Bi6SeSn3Te11 (Cm)
functional: r²SCAN+rVV10
average nearest-neighbor distance at the 6-coordinate Bi site: 3.155 angstrom

AsBiTe3 (C2/m)
functional: r²SCAN+D3(BJ)
average nearest-neighbor distance at the 6-coordinate Bi site: 3.103 angstrom

Bi5SY6 (C2/m)
functional: r²SCAN
average nearest-neighbor distance at the 6-coordinate Bi site: 3.126 angstrom

BiCu2Te4Y (P2/m)
functional: r²SCAN
average nearest-neighbor distance at the 6-coordinate Bi site: 3.127 angstrom

As3BiTe6 (P21/m)
functional: r²SCAN
average nearest-neighbor distance at the 6-coordinate Bi site: 3.130 angstrom

AlBiO3 (P21/m)
functional: HSE06
average nearest-neighbor distance at the 6-coordinate Bi site: 2.398 angstrom